DFT results

the reaction CH2NH2* → CHNH2* + H* on Mo(111) by r2SCAN+rVV10//rev-vdW-DF2 (remark: the same calculation in rev-vdW-DF2 missed its lab check) => activation barrier from the adsorbed reactant 0.69 eV
dissociation of adsorbed CHNHC into adsorbed CHNC and H on Ru(101̄1) by r2SCAN+rVV10//rev-vdW-DF2 (remark: the same calculation in rev-vdW-DF2 missed its lab check) => activation barrier from the adsorbed reactant 1.12 eV
surface reaction CH(ad) → C(ad) + H(ad) on Rh(111) with coadsorbed carbon at 4.0 atoms/nm², A = 1.01 nm² by rev-vdW-DF2 (remark: this method missed its lab check on clean surfaces' barriers) => activation barrier from the adsorbed reactant 1.30 eV, reverse activation barrier from the separately adsorbed products 0.56 eV, energy of the transition state less that on the clean surface, both relative to the gas 0.57 eV